| Formula | Case | Theory | Mean Mo–O_carboxyl distance [Å] | Average Mo–N(amino) bond distance [Å] | Mean Mo=O distance [Å] | Average Mo–Ow bond distance [Å] | Number of hydrogen bonds donated to outer-sphere water molecules | Number of HOH···solute hydrogen bonds from the outer waters |
|---|---|---|---|---|---|---|---|---|
| [MoO₃(C₂H₄NO₂)(H₂O)]⁻(aq) | octahedral, singlet, ligand bound by 1 amine N and 1 carboxyl O; ligand, in any protonation state: glycinate | B3LYP-D4/C-PCM with 12 explicit outer waters | 2.204 | 2.322 | 1.746 | 2.318 | 3 | 8 |